Formula & Space group & Case & Theory & Remark & Result \\
\hline
Fe2P-type Pd₂Si & - & - & hybrid DFT (HSE06) & without LO-TO splitting & top zone-centre optical mode 354 cm^-1 \\
AlBa₃O₄F & I4/mcm & - & DFT-PBEsol & - & hole effective mass m_h* harmonically averaged over directions 1.866 m_0; G_H 41.40 GPa; Hill-averaged Young's modulus 107.3 GPa; elastic stiffness constant C11 121.1 GPa; elastic stiffness constant C12 70.47 GPa \\
W₆TaTi & Amm2 & - & DFT (r2SCAN) & - & E_f -0.06 eV per atom \\
CdPb₄STe₄ & R3m & [112̄0], [11̄00] shear strain component = +2.4% & PET-OMat-S (machine-learned potential) & - & lowest zone-center optical phonon frequency (negative if imaginary) 18.50 cm^-1 \\